According to vdW-DF2, a (010)-oriented monoclinic Co₂NbTa surface in P2₁/m (5.9 Å thick layer) (remark: doubtful: it includes the strain energy of another functional's geometry) has a surface energy of 2.28 J/m².

At the HISS level, the (001) surface of InSn in Pmmn (20.1 Å film) (remark: doubtful: it includes the strain energy of another functional's geometry) shows a surface energy of 0.28 J/m².

According to MACE-MPA-0+D3(BJ) (machine-learned potential), a (100)-oriented tetragonal Ag₂O₄SiZn surface in I-4 (4.9 Å thick layer) has a surface energy of 0.89 J/m².

At the DFT (r2SCAN) level, a (001)-oriented monoclinic Ba₂MgSr₈ surface in C2/m (8.7 Å thick layer) shows a surface energy of 0.48 J/m².